DFT results

interstitial C near the interface of SiO₂ on the polar faces of 4H-SiC, 3.3 Å into the amorphous SiO2 from interface 1, the Si face, (0001), of 4H-SiC against SiO2, bonded to 1 O + 1 Si at charge +2, bonded to 1 O + 2 Si at charge -2
functional: HSE
remark: one site in one model; one charge is only metastable; includes a wider rearrangement of the stack; this method missed its lab check
transition level above valence band of 4H-SiC (-1/-2): 4.02 eV
transition level below conduction band of 4H-SiC (-1/-2): -0.88 eV
transition level above valence band of amorphous SiO2 (-1/-2): 6.32 eV
transition level below conduction band of amorphous SiO2 (-1/-2): 1.15 eV